Simulation summary

[PET-OMat-S (machine-learned potential)] Ti2Mo2CN (I-4m2), neutral N vacancy, 30-atom cell, from the pure elements: formation energy = 3.14 eV
[DFT (PBE)] MoWNbSi6 (I4mm), point defect Mo_W^0, 36-atom supercell, elemental reference states: formation energy = -0.43 eV
[DFT (PBEsol)] TiNbO4 (I-4m2): V/N = 12.1 Å³/atom
[DFT (PBE)] SnGeN2 (Ima2), (010) surface, 11.7 Å film: computed bandgap energy = 0.66 eV